HSE06 ΔSCF on r²SCAN geometries run on monoclinic zirconia, chlorine substituting for oxygen paired with germanium substituting for zirconium (Cl_O–Ge_Zr), charge -1, on the O site with 3 Zr at 2.05 to 2.16 Å, atom: Zr with 6 O at 2.07 to 2.22 Å and 1 Cl at 2.40 Å, 2.4 Å from the defect (remark: such values missed their lab check, which had only other elements) finished: binding-energy shift of the Zr 3d photoemission peak from its position in the defect-free material = -0.41 eV
RPBE at r²SCAN's lattice run on InP (indium phosphide), cadmium substituting for indium paired with hydrogen in an interstitial position (Cd_In–H_i), charge 0, C3v symmetry, local vibrational mode: the 3rd highest of 3 found about its light atoms, mostly of atoms other than the defect's H, in a phonon gap (remark: its lab check passed, but had no case like this) finished: vibrational wavenumber in the harmonic approximation using a cell with 64 sites and a single k point = 221 cm-1
HSE06 on r²SCAN geometries run on melt-quenched amorphous InGaZnO4 (quench rate 270 K/ps), Zn atom (bonded to 4 O; 1.78 Å from the defect) at an O vacancy with one H 4.0 Å away (charge +1; as H on metal; the missing O was bonded to 1 In and 2 Zn; the metals nearest to the vacant site are Zn at 1.8 Å, In at 2.2 Å, Zn at 2.3 Å, In at 2.8 Å and Ga at 3.1 Å) (remark: such values missed their lab check; a learned potential made the glass; includes a lasting rearrangement of the glass) finished: QCC C_Q for Zn-67 = -20.7 MHz
RPBE on r²SCAN geometries run on NbSi2 (niobium disilicide) (P6_222, no. 180), iron substituting for niobium (Fe_Nb) finished: atomic magnetic moment of iron = 0.92 μB
LAK on r²SCAN geometries run on amorphous Ga-Zn oxide (Ga:Zn = 1:1), O atom (bonded to 1 Ga and 2 Zn; to 1 Ga and 3 Zn without the defect; 1.69 Å from the defect) at interstitial H (charge +1; as a hydroxyl; nearest metals Zn at 2.2 Å, Ga at 2.3 Å, Zn at 2.4 Å, Zn at 2.6 Å and Ga at 2.6 Å) (remark: such values missed their lab check; a learned potential made the glass) finished: ¹⁷O quadrupole coupling C_Q (eQV_zz/h) = -3.32 MHz
DFT-LDA run on Pca2₁ ZrO2 with 6.25% Er on cation sites, compensated by vacancies on 1.56% of O sites, (001) film with εxx = εyy = -2% in the film plane, one Zr30Er2O63 SQS supercell, homogeneous reversal via space group Pbcm, O atoms traversing the cation planes (remark: not checked against measurements) finished: energy barrier to polarisation reversal, ΔEb = 121.4 meV per formula unit, ΔE between final and initial polarization states, E_final − E_initial, with dopants kept on their original sites = 1.5 meV per formula unit, Ps along c (ΔP/2) = 67.5 μC/cm2
r²SCAN ΔSCF on r²SCAN+rVV10 geometries run on Ir(111), with a quarter layer of O in fcc hollows (2×2), W atom (in Cl3OW; bonded to O and 3 Cl, and to O and Ir of the surface) of reacted WOCl4 (split into Cl3OW (on Ir and O) and Cl (on Ir)), coverage 0.98 per nm² (remark: its lab check passed, but had no case like this; its calibration, in a metal, may not carry over; other products may be lower; less sure for a transition metal in a compound) finished: binding energy of the W 4f7/2 photoemission line (zero at the Fermi level, calibrated using one measured line) = 33.57 eV
r²SCAN+rVV10 run on amorphous-phase HfF4, ligand transfer F* + AlH(CH3)2 → H* + AlF(CH3)2, which hands H to a top Hf atom (originally bonded to 6 F), 1.39 nm² slab cell (remark: one site of one small amorphous model) finished: hydrogen-hafnium distance in the transition-state geometry, for the bond that forms = 1.87 angstrom, aluminum-fluorine distance in the transition-state geometry, for the bond that forms = 2.28 angstrom, Al-H separation at the saddle point (bond broken in the reaction) = 2.07 angstrom, F-Hf separation at the saddle point (bond broken in the reaction) = 1.96 angstrom, lower bound on the imaginary frequency of the transition state = 166 cm-1
one-shot HSE06 on r²SCAN+rVV10 orbitals and geometries run on unsupported ultrathin film of rutile-phase GeO2 (P42/mnm) consisting of 6 cation planes parallel to (100), (2×2) cell, 3 HF(ads)/51 Å² on each side (remark: not checked against measurements) finished: surface energy γ (mean of both faces, relative to the crystal and free HF at 0 K) = -0.06 J/m^2, E_rel (refs. bulk P42/mnm rutile and free HF, 0 K) = -14.7 meV per cation, ΔE_ads per HF vs. the bare slab (exothermic if negative) = -1.157 eV
ωB97M-V/C-PCM//B3LYP-D4 run on aqueous oxidation of the Ge-Ge bond of GeH-Ge at a corner of a ten-atom cage cut from germanium and capped with H, as on a (111) face (a cluster model of germanium) by H2O2, one-step oxidation, [etchant] = 1 M, 3 extra explicit H2O (remark: this method missed its lab check; the change with temperature is unreliable; B3LYP-D4 and ωB97M-V disagree, so the saddle may be misplaced; probably too high, as this functional overestimates saddles with a long O-O bond; ωB97M-V's barriers for Ge and SiGe are far above those from measured etch rates) finished: lg(k/s⁻¹) per bond from Eyring theory at 80 °C and c(etchant) = 1 mol/L = -15.1
rev-vdW-DF2 run on reaction RuCp2* → Ru(Cp)* + (Cp)* on Ru(0001) precovered with 3.8 CO per nm², slab cell with a surface area of 1.59 nm² (remark: this method missed its lab check on clean surfaces' barriers; the saddle is mainly another motion than the bond's breaking; the clean surface's value is doubtful) finished: coverage-induced shift of the transition-state energy from its clean-surface value, both relative to the gas phase = -0.20 eV
ωB97X-D3(BJ) run on transition state of the gas-phase ligand exchange SiH3N(CH3)2 + SiH(CH3)3 → SiH4 + Si(CH3)3(N(CH3)2), along the singlet reaction coordinate finished: length of the Si-N bond being cleaved = 1.83 angstrom, Si–N Mayer BO (bond being broken) = 0.78, length of the Si-H bond being cleaved = 1.65 angstrom, Si–H Mayer BO (bond being broken) = 0.57, d(Si–H) of the forming bond = 1.84 angstrom, MBO(Si···H) for the bond being formed = 0.33